First-principles data

With harmonic transition-state theory on r2SCAN+rVV10//rev-vdW-DF2, we obtain for adsorbed HCOOH → adsorbed COOH + adsorbed H on Ru(10-15) bearing 2.4 Me-amd ligands per nm² (1.69 nm² cell, Me-amd: N,N'-dimethylacetamidinate) (remark: the same calculation in rev-vdW-DF2 missed its lab check on clean surfaces' barriers; no saddle, as the path falls straight to the products) a 200 °C forward rate constant, log10(k/s⁻¹) of 12.8, a 300 °C forward rate constant, log10(k/s⁻¹) of 12.6, a 400 °C forward rate constant, log10(k/s⁻¹) of 12.5 and a log₁₀(k_−1/s⁻¹), reverse step, per site with θ = 1 for each reacting adsorbate, T = 300 °C of 2.1.
With harmonic transition-state theory on optB88-vdW//rev-vdW-DF2, we obtain for the surface reaction H2O2(ads) → OOH(ads) + H(ads) on Mo(110) precovered with 2.3 ethylcyclopentadienyl groups per nm² (in-plane cell area 1.75 nm²) (remark: the same calculation in rev-vdW-DF2 missed its lab check on clean surfaces' barriers; an adsorbed state may be short-lived; only an estimate, as no saddle converged; may be too fast, as any rise to the separated fragments isn't counted) a 200 °C forward rate constant, log10(k/s⁻¹) of 13.0, a 300 °C forward rate constant, log10(k/s⁻¹) of 13.1 and a 400 °C forward rate constant, log10(k/s⁻¹) of 13.1.
With harmonic transition-state theory on rev-vdW-DF2, we obtain for AlH(CH3)Cl(ads) → AlH(CH3)(ads) + Cl(ads) on Al/Cu-terminated η2-CuAl(001) in the b < c < a axis setting (remark: this method missed its lab check on barriers) a 200 °C forward rate constant, log10(k/s⁻¹) of 8.5, a 300 °C forward rate constant, log10(k/s⁻¹) of 9.3, a 400 °C forward rate constant, log10(k/s⁻¹) of 9.8, a log₁₀(k_−1/s⁻¹), reverse step, per site with θ = 1 for each reacting adsorbate, T = 300 °C of 8.8 and a log10 of the reaction probability per gas-surface collision at 300 °C of 0.0.
Calculations on the reaction CH3NHCH2CH2N(CH3)CH3* → CH3N(CH3)CH2CH2NCH3* + H* on Al-terminated Ni2Al3(10-11) with harmonic transition-state theory on rev-vdW-DF2 (remark: this method missed its lab check on barriers) yield a 200 °C forward rate constant, log10(k/s⁻¹) of 8.0, a 300 °C forward rate constant, log10(k/s⁻¹) of 8.9, a 400 °C forward rate constant, log10(k/s⁻¹) of 9.6, a log₁₀(k_−1/s⁻¹), reverse step, per site with θ = 1 for each reacting adsorbate, T = 300 °C of 0.7 and a log10 of the reaction probability per gas-surface collision at 300 °C of 0.0.
With harmonic transition-state theory on rev-vdW-DF2, we obtain for the reaction H2* + F* → HF* + H* on Rh(111) precovered with 11.9 F per nm² (1.01 nm² cell) (remark: this method missed its lab check on clean surfaces' barriers) a 200 °C forward rate constant per site at unit coverages, log10(k/s⁻¹) of 10.2, a 300 °C forward rate constant per site at unit coverages, log10(k/s⁻¹) of 10.6 and a 400 °C forward rate constant per site at unit coverages, log10(k/s⁻¹) of 10.8.
With harmonic transition-state theory on r2SCAN+rVV10//rev-vdW-DF2, we obtain for the reaction IrF6* + B* → IrF5* + BF* on Ir(100) (remark: the same calculation in rev-vdW-DF2 missed its lab check on barriers) a 200 °C forward rate constant per site at unit coverages, log10(k/s⁻¹) of 4.5, a 300 °C forward rate constant per site at unit coverages, log10(k/s⁻¹) of 5.8, a 400 °C forward rate constant per site at unit coverages, log10(k/s⁻¹) of 6.7 and a log₁₀(k_−1/s⁻¹), reverse step, per site with θ = 1 for each reacting adsorbate, T = 300 °C of -18.3.
Calculations on the cleavage of CH3 from Si(CH3)3(OC(CH3)(CHC(CH3)(O))) to form Si(CH3)2(OC(CH3)(CHC(CH3)(O))) on Pt(111) (reactant and both products adsorbed) with harmonic transition-state theory on r2SCAN+rVV10//rev-vdW-DF2 (remark: the same calculation in rev-vdW-DF2 missed its lab check on barriers) yield a 200 °C forward rate constant, log10(k/s⁻¹) of 1.0, a 300 °C forward rate constant, log10(k/s⁻¹) of 2.8, a 400 °C forward rate constant, log10(k/s⁻¹) of 4.0, a log₁₀(k_−1/s⁻¹), reverse step, per site with θ = 1 for each reacting adsorbate, T = 300 °C of -8.3 and a log10 of the reaction probability per gas-surface collision at 300 °C of 0.0.
With harmonic transition-state theory on RPBE//rev-vdW-DF2, we obtain for the reaction Ni(iPr-dad)* + O* → Ni* + CH3CH(CH3)NCH(O)CHNCH(CH3)CH3* on Ni(111) (iPr-dad: 1,4-diisopropyl-1,4-diazabutadiene) (remark: the saddle is only one stage's, and another may be higher; DFT didn't follow the whole path) a 200 °C forward rate constant per site at unit coverages, log10(k/s⁻¹) of -7.1, a 300 °C forward rate constant per site at unit coverages, log10(k/s⁻¹) of -3.5, a 400 °C forward rate constant per site at unit coverages, log10(k/s⁻¹) of -1.0 and a log₁₀(k_−1/s⁻¹), reverse step, per site with θ = 1 for each reacting adsorbate, T = 300 °C of 9.6.
With harmonic transition-state theory on rev-vdW-DF2, we obtain for the reaction Co(Me-amd)2* + O* → Co(Me-amd)* + CH3NC(CH3)(O)NCH3* on Co(0001) (Me-amd: N,N'-dimethylacetamidinate) (remark: this method missed its lab check on barriers; the saddle has no imaginary mode on a rigid slab; the barrier may be too low, as DFT didn't follow the whole path; DFT didn't follow the whole path) a 200 °C forward rate constant per site at unit coverages, log10(k/s⁻¹) of -9.3, a 300 °C forward rate constant per site at unit coverages, log10(k/s⁻¹) of -5.3, a 400 °C forward rate constant per site at unit coverages, log10(k/s⁻¹) of -2.4 and a log₁₀(k_−1/s⁻¹), reverse step, per site with θ = 1 for each reacting adsorbate, T = 300 °C of 6.5.
Calculations on the reaction ScCp2Cl* → ScCp2* + Cl* on Sc/Si-terminated ScSi(010) (axes c < a < b) with harmonic transition-state theory on rev-vdW-DF2 (remark: this method missed its lab check on barriers) yield a 200 °C forward rate constant, log10(k/s⁻¹) of 9.8, a 300 °C forward rate constant, log10(k/s⁻¹) of 10.3, a 400 °C forward rate constant, log10(k/s⁻¹) of 10.6, a log₁₀(k_−1/s⁻¹), reverse step, per site with θ = 1 for each reacting adsorbate, T = 300 °C of 9.1 and a log10 of the reaction probability per gas-surface collision at 300 °C of 0.0.
Calculations on the reaction Al(CH2CHCH2)(C2H5)2* → Al(C2H5)2* + CH2CHCH2* on Al-terminated NiAl(100) with harmonic transition-state theory on RPBE//rev-vdW-DF2 yield a 200 °C forward rate constant, log10(k/s⁻¹) of 12.6, a 300 °C forward rate constant, log10(k/s⁻¹) of 12.7, a 400 °C forward rate constant, log10(k/s⁻¹) of 12.7, a log₁₀(k_−1/s⁻¹), reverse step, per site with θ = 1 for each reacting adsorbate, T = 300 °C of 3.7 and a log10 of the reaction probability per gas-surface collision at 300 °C of 0.0.
Calculations on the reaction cyclo[C(CH2CH3)(SiCl2)CHCHCHCH]* → cyclo[C(CH2CH3)(SiCl)CHCHCHCH]* + Cl* on Ni/Si-terminated NiSi(010) (axes b < a < c) with harmonic transition-state theory on r2SCAN+rVV10//rev-vdW-DF2 (remark: the same calculation in rev-vdW-DF2 missed its lab check on barriers; the saddle has no imaginary mode on a rigid slab) yield a 200 °C forward rate constant, log10(k/s⁻¹) of 8.9, a 300 °C forward rate constant, log10(k/s⁻¹) of 9.5, a 400 °C forward rate constant, log10(k/s⁻¹) of 10.0 and a log₁₀(k_−1/s⁻¹), reverse step, per site with θ = 1 for each reacting adsorbate, T = 300 °C of 6.4.
With harmonic transition-state theory on r2SCAN+rVV10//rev-vdW-DF2, we obtain for the bond-breaking step that turns adsorbed AlClF into adsorbed AlCl plus fluorine adatom on Al/Ru-terminated RuAl(110) (remark: the same calculation in rev-vdW-DF2 missed its lab check on barriers; the slab's lower magnetic state isn't used) a 200 °C forward rate constant, log10(k/s⁻¹) of 6.4, a 300 °C forward rate constant, log10(k/s⁻¹) of 7.5, a 400 °C forward rate constant, log10(k/s⁻¹) of 8.3 and a log₁₀(k_−1/s⁻¹), reverse step, per site with θ = 1 for each reacting adsorbate, T = 300 °C of 12.9.
Calculations on the reaction Ti(CH3)2Cp2* → Ti(CH2)(CH3)Cp2* + H* on Si-terminated C54-TiSi2(111) precovered with 13.2 H per nm² (in-plane cell area 1.82 nm²) with harmonic transition-state theory on optB88-vdW//rev-vdW-DF2 (remark: the same calculation in rev-vdW-DF2 missed its lab check on clean surfaces' barriers; the surface itself rearranges; the layer rearranges into a lower form than its reference; the layer has a lower arrangement that the search missed; the barrier may be too high, as the path starts above the reactants' lowest state; counts from the reactant's rearranged layer; the top may be too high, as its layer is in a higher form than the reactant's; the search may have missed a lower arrangement of the layer; may include a further rebuilding of the surface; only an estimate, as no saddle converged; may be too fast, as any rise to the separated fragments isn't counted) yield a 200 °C forward rate constant, log10(k/s⁻¹) of -9.6, a 300 °C forward rate constant, log10(k/s⁻¹) of -5.8 and a 400 °C forward rate constant, log10(k/s⁻¹) of -3.1.
Calculations on the reaction Hf(cyclo[CCHCHCHCH])Cl* → HfCl* + cyclo[CCHCHCHCH]* on Hf/N-terminated HfN(100) with harmonic transition-state theory on optB88-vdW//rev-vdW-DF2 (remark: the same calculation in rev-vdW-DF2 missed its lab check on barriers; the saddle is mainly another motion than the bond's breaking) yield a 200 °C forward rate constant, log10(k/s⁻¹) of -9.3, a 300 °C forward rate constant, log10(k/s⁻¹) of -5.3, a 400 °C forward rate constant, log10(k/s⁻¹) of -2.6 and a log₁₀(k_−1/s⁻¹), reverse step, per site with θ = 1 for each reacting adsorbate, T = 300 °C of 9.1.
With harmonic transition-state theory on optB88-vdW//rev-vdW-DF2, we obtain for the bond-breaking step that turns adsorbed SiCl2CH3 into adsorbed SiClCH3 plus chlorine adatom on Co/Si-terminated CoSi2(110) (remark: the same calculation in rev-vdW-DF2 missed its lab check on barriers) a 200 °C forward rate constant, log10(k/s⁻¹) of 9.9, a 300 °C forward rate constant, log10(k/s⁻¹) of 10.3, a 400 °C forward rate constant, log10(k/s⁻¹) of 10.6 and a log₁₀(k_−1/s⁻¹), reverse step, per site with θ = 1 for each reacting adsorbate, T = 300 °C of 10.5.
With harmonic transition-state theory on rev-vdW-DF2, we obtain for H2* + F* → HF* + H* at the (110) facet of RhAl terminated by both Al and Rh, with 9.9 F per nm² already preadsorbed (in-plane cell area 1.01 nm²) (remark: this method missed its lab check on clean surfaces' barriers; the surface itself rearranges; it may split as it lands; the layer rearranges into a lower form than its reference; the layer has a lower arrangement that the search missed; the barrier may be too high, as the path starts above the reactants' lowest state; the search may have missed a lower arrangement of the layer; may include a further rebuilding of the surface; only an estimate, as no saddle converged) a 200 °C forward rate constant per site at unit coverages, log10(k/s⁻¹) of -0.1, a 300 °C forward rate constant per site at unit coverages, log10(k/s⁻¹) of 2.1 and a 400 °C forward rate constant per site at unit coverages, log10(k/s⁻¹) of 3.7.
With harmonic transition-state theory on RPBE//rev-vdW-DF2, we obtain for the reaction Al(C2H5)3* → Al(C2H5)2* + C2H5* on Al/Sc-terminated Al3Sc(111) precovered with 3.4 N(CH3)2 per nm² (1.16 nm² cell) (remark: the layer rearranges into a higher form than its reference, and a lower one may exist; may be too fast, as any rise to the separated fragments isn't counted; the reactant is unbound in this method, so this means little) a 200 °C forward rate constant, log10(k/s⁻¹) of -16.0, a 300 °C forward rate constant, log10(k/s⁻¹) of -11.6 and a 400 °C forward rate constant, log10(k/s⁻¹) of -8.4.
With harmonic transition-state theory on rev-vdW-DF2, we obtain for the elementary step Si3H8(ads) + Cl(ads) → SiH3SiH2SiH2(ads) + HCl(ads) on Si-terminated Mo3Si(110) at a precoverage of 8.9 Cl nm⁻² (in-plane cell area 1.35 nm²) (remark: this method missed its lab check on clean surfaces' barriers; the layer rearranges into a higher form than its reference, and a lower one may exist; the barrier may be too high, as the path starts above the reactants' lowest state) a 200 °C forward rate constant per site at unit coverages, log10(k/s⁻¹) of -24.1, a 300 °C forward rate constant per site at unit coverages, log10(k/s⁻¹) of -18.2 and a 400 °C forward rate constant per site at unit coverages, log10(k/s⁻¹) of -14.1.
Calculations on the reaction MoCl5* + SiI3* → MoCl4* + SiClI3* on Mo/Si-terminated tetragonal MoSi2(110) with harmonic transition-state theory on rev-vdW-DF2 (remark: this method missed its lab check on barriers) yield a 200 °C forward rate constant per site at unit coverages, log10(k/s⁻¹) of 1.7, a 300 °C forward rate constant per site at unit coverages, log10(k/s⁻¹) of 3.6, a 400 °C forward rate constant per site at unit coverages, log10(k/s⁻¹) of 5.0 and a log₁₀(k_−1/s⁻¹), reverse step, per site with θ = 1 for each reacting adsorbate, T = 300 °C of 3.4.
With harmonic transition-state theory on RPBE//rev-vdW-DF2, we obtain for the reaction NiCp(NO)* → Ni(Cp)* + NO* on Ni-terminated δ-Ni2Si(100) (axes b < a < c) precovered with 13.4 Si per nm² (1.05 nm² cell) (remark: an adsorbed state may be short-lived; may be too fast, as any rise to the separated fragments isn't counted) a 200 °C forward rate constant, log10(k/s⁻¹) of 6.8, a 300 °C forward rate constant, log10(k/s⁻¹) of 7.9 and a 400 °C forward rate constant, log10(k/s⁻¹) of 8.7.
Calculations on the reaction H2* + Cl* → HCl* + H* on Al-terminated D023-ZrAl3(110) with harmonic transition-state theory on r2SCAN+rVV10//rev-vdW-DF2 (remark: the same calculation in rev-vdW-DF2 missed its lab check on barriers; DFT didn't follow the whole path) yield a 200 °C forward rate constant per site at unit coverages, log10(k/s⁻¹) of -6.0, a 300 °C forward rate constant per site at unit coverages, log10(k/s⁻¹) of -3.3, a 400 °C forward rate constant per site at unit coverages, log10(k/s⁻¹) of -1.4 and a log₁₀(k_−1/s⁻¹), reverse step, per site with θ = 1 for each reacting adsorbate, T = 300 °C of 10.3.
With harmonic transition-state theory on rev-vdW-DF2, we obtain for the splitting of surface-bound TaI5 into adsorbed TaI4 and one iodine adatom on the silicon-terminated (10-12) face of TaSi2 precovered with 7.9 chlorine atoms per square nanometer (in-plane cell area 1.53 nm²) (remark: this method missed its lab check on clean surfaces' barriers; the surface itself rearranges; the layer rearranges into a lower form than its reference; an adsorbed state may be short-lived; counts from the reactant's rearranged layer; the top may be too high, as its layer is in a higher form than the reactant's; may include a further rebuilding of the surface; only an estimate, as no saddle converged; may be too fast, as any rise to the separated fragments isn't counted) a 200 °C forward rate constant, log10(k/s⁻¹) of 3.7, a 300 °C forward rate constant, log10(k/s⁻¹) of 5.3 and a 400 °C forward rate constant, log10(k/s⁻¹) of 6.3.